Computed values

Compound	Space group	Method	Remark	Result
C$_{12}$H$_{10}$MnN$_{4}$O$_{10}$	C2/c	r2SCAN+rVV10 shifted to the HSE06 gap	-	refractive index n (λ → ∞) 1.74; high-frequency dielectric constant 3.04; refractive index n (λ = 589 nm) 1.78; long-wavelength birefringence 0.180; refractive-index anisotropy at 589 nm 0.199; Abbe number 26
SnRh$_{3}$CaSi	P$\bar{6}$m2	r2SCAN	-	interband contribution to ε$_{2}$ at 0.5 eV 79; interband contribution to ε$_{2}$ at 0.75 eV 24; interband contribution to ε$_{2}$ at 1 eV 26; interband contribution to ε$_{2}$ at 1.25 eV 25; interband contribution to ε$_{2}$ at 1.5 eV 22; interband contribution to ε$_{2}$ at 2 eV 18
ordered Cs$_{0.5}$K$_{0.5}$BeCl$_{3}$	C2/c	r2SCAN + SOC	-	spin splitting of the valence band 0.00 meV; spin-splitting coefficient α$_{VB}$ 0.00 eV Å; CB spin splitting 0.00 meV; spin-splitting strength α in the conduction band 0.00 eV Å
AuSbO$_{3}$	C2/m	r2SCAN	-	rigidity modulus 27.5 GPa; Young's modulus E 73.8 GPa; Poisson's coefficient ν 0.34; D$_{calc}$ 7.87 g/cm^3; bulk modulus under hydrostatic loading 73.1 GPa; universal elastic anisotropy (A$_{U}$) 6.3
BaGeF$_{6}$	R$\bar{3}$m	r2SCAN shifted to the HSE06 gap	-	threshold energy for direct absorption of 1 per micrometer 9.18 eV; calculated blueshift of the absorption onset from the bandgap 0.61 eV; threshold energy for direct absorption of 10 per micrometer 9.67 eV; linear absorption coefficient (direct transitions, 589 nm) 0.00 per μm; ideal solar cell efficiency for a 0.5 μm thick absorber with direct absorption only 0.0 %
CeRuSiH	P4/nmm	r2SCAN	-	ω$_{p}$ 1.85 eV; rms band velocity at the Fermi level 2.15 ×10⁵ m/s; interconnect figure of merit ρλ 33.9 ×10⁻¹⁶ Ω m²; lowest plasma frequency ω$_{p}$ 1.51 eV; ω$_{p}$,max 2.00 eV; resistivity × MFP along the best axis 28.9 ×10⁻¹⁶ Ω m²
Nb$_{3}$AsS$_{3}$	P6$_{3}$/m	r2SCAN	-	C11 143 GPa; C12 46.5 GPa; C13 71.7 GPa; C33 194 GPa; C44 69.8 GPa
NaCl-type LuN	-	r2SCAN	-	B/G 1.20; longitudinal sound velocity 5.77 km s⁻¹; S-wave velocity V$_{S}$ 3.62 km s⁻¹; average sound speed v$_{avg}$ 3.99 km s⁻¹; T$_{D}$ 501 K; minimum lattice contribution to the thermal conductivity 1.3 W/(m·K)
Sr2YHfAs4	P2/m	r2SCAN+rVV10	-	Sr 4d projected DOS at the Fermi level (states/eV per Sr atom) 0.17; Y 4d projected DOS at the Fermi level (states/eV per Y atom) 0.15; Hf 5d projected DOS at the Fermi level (states/eV per Hf atom) 0.13; As 4s projected DOS at the Fermi level (states/eV per As atom) 0.004; As 4p projected DOS at the Fermi level (states/eV per As atom) 0.50
Rh$_{2}$La$_{8}$C	C2/m	r2SCAN	-	C46 -1.3 GPa
BaWO4	Cmcm	r2SCAN	-	avg. Bader vol. (Ba) 22.2 Å³; avg. Bader vol. (W) 8.8 Å³; avg. Bader vol. (O) 13.5 Å³
RuBi$_{2}$O$_{6}$	P4$_{2}$/mnm	r2SCAN	-	per-atom electron population of the occupied Bi(6s) states 1.6; E$_{F}$-referenced center of mass of the occupied Bi 6s partial DOS -8.89 eV; per-atom electron population of the occupied Bi(6p) states 1.2; E$_{F}$-referenced center of mass of the occupied Bi 6p partial DOS -4.96 eV; per-atom electron population of the occupied Ru(4d) states 5.6; E$_{F}$-referenced center of mass of the occupied Ru 4d partial DOS -4.24 eV
RhYSi$_{3}$	I4mm	r2SCAN	-	electronic density of states at the Fermi level N(E$_{F}$) 0.29 per eV per atom
Al$_{3}$PtPd$_{3}$Si	R3	r2SCAN	-	unscreened Drude plasma energy 4.40 eV; minimum Drude plasma frequency over polarization directions 4.27 eV; lowest plasmon energy 19.21 eV; solar-weighted absorptance of an optically thick sample 48 %; visible light transmission (VLT) through a 10 nm film 23 %; width of the photon-energy range with hyperbolic dispersion 0.00 eV
Sc$_{4}$Sr$_{3}$O$_{9}$	R3	r2SCAN shifted to the HSE06 gap	-	refractive index n (λ → ∞) 1.94; high-frequency dielectric constant 3.78; refractive index n (λ = 589 nm) 1.98; long-wavelength birefringence 0.042; refractive-index anisotropy at 589 nm 0.047; Abbe number 36
FeBaB	P4/nmm	r2SCAN+rVV10	-	worst-axis ρ$_{0λ}$ 231 ×10⁻¹⁶ Ω m²
Sr2Rh12P7	P-3	r2SCAN	-	interband contribution to ε$_{2}$ at 3 eV 13; interband contribution to ε$_{2}$ at 5 eV 6.4
SnRhZr	P$\bar{6}$2c	r2SCAN	-	interband contribution to ε$_{2}$ at 0.5 eV 20; interband contribution to ε$_{2}$ at 0.75 eV 16; interband contribution to ε$_{2}$ at 1 eV 29; interband contribution to ε$_{2}$ at 1.25 eV 24; interband contribution to ε$_{2}$ at 1.5 eV 23; interband contribution to ε$_{2}$ at 2 eV 24
VHfN	P4/nmm	r2SCAN	-	unscreened Drude plasma energy 4.75 eV; minimum Drude plasma frequency over polarization directions 4.64 eV; lowest plasmon energy 18.65 eV; solar-weighted absorptance of an optically thick sample 47 %; visible light transmission (VLT) through a 10 nm film 34 %; width of the photon-energy range with hyperbolic dispersion 0.00 eV
Ti2Pd9Zn	P4/mmm	r2SCAN	-	E$_{form}$ -0.57 eV/atom
Fe1 Li1 Nd2 O6	R-3	r2SCAN+U shifted to the HSE06 gap	4f levels left out	threshold energy for direct absorption of 1 per micrometer 2.85 eV; calculated blueshift of the absorption onset from the bandgap 0.19 eV; threshold energy for direct absorption of 10 per micrometer 3.02 eV; linear absorption coefficient (direct transitions, 589 nm) 0.00 per μm; ideal solar cell efficiency for a 0.5 μm thick absorber with direct absorption only 6.3 %
Bi$_{3}$Ba$_{4}$TlO$_{12}$	C2/m	r2SCAN	-	per-atom electron population of the occupied Bi(6s) states 1.2; E$_{F}$-referenced center of mass of the occupied Bi 6s partial DOS -9.23 eV; per-atom electron population of the occupied Bi(6p) states 1.2; E$_{F}$-referenced center of mass of the occupied Bi 6p partial DOS -4.85 eV; per-atom electron population of the occupied O(2p) states 5.1; E$_{F}$-referenced center of mass of the occupied O 2p partial DOS -2.81 eV
Ta$_{2}$ZrB$_{4}$	Immm	r2SCAN	-	avg. Bader vol. (Zr) 11.2 Å³; avg. Bader vol. (Ta) 13.2 Å³; avg. Bader vol. (B) 9.5 Å³
RuNi$_{2}$W	P4/mmm	r2SCAN	-	E$_{form}$ -0.01 eV/atom
Bi$_{2}$InK$_{2}$Cs	Ibam	r2SCAN+rVV10	-	average partial charge on cesium by Bader partitioning 0.67 e; average partial charge on potassium by Bader partitioning 0.76 e; average partial charge on indium by Bader partitioning 0.25 e; average partial charge on bismuth by Bader partitioning -1.22 e
LuNiH4	Cmcm	r2SCAN	-	EFG V$_{zz}$ (Lu) 9.32 ×10²¹ V/m²; Lu-site field-gradient asymmetry parameter 0.34; unsigned quadrupole coupling constant (QCC) of Lu 786 MHz; highest zero-field quadrupole resonance frequency of the Lu nuclei 166 MHz
Ba5Mg4Ag	P4/mmm	r2SCAN	-	unscreened Drude plasma energy 3.58 eV; minimum Drude plasma frequency over polarization directions 3.19 eV; lowest plasmon energy 8.47 eV; solar-weighted absorptance of an optically thick sample 43 %; visible light transmission (VLT) through a 10 nm film 34 %; width of the photon-energy range with hyperbolic dispersion 0.00 eV
RhDyLiSb	F$\bar{4}$3m	r2SCAN	-	conduction-band effective mass 0.38 m₀
AlMn$_{4}$Ta	F$\bar{4}$3m	r2SCAN	-	electronic density of states at the Fermi level N(E$_{F}$) 0.75 per eV per atom
AlSn4	P2/c	r2SCAN	-	width of the photon-energy range with hyperbolic dispersion 0.00 eV; mean imaginary part of the interband dielectric function from 800 to 2500 nm 94
HfMnCu$_{2}$S$_{4}$	I$\bar{4}$2m	r2SCAN	-	bulk modulus B$_{0}$ 75 GPa
Co$_{2}$BiRbCl$_{8}$	R$\bar{3}$	r2SCAN+U+rVV10	-	conduction-band effective mass 13.00 m₀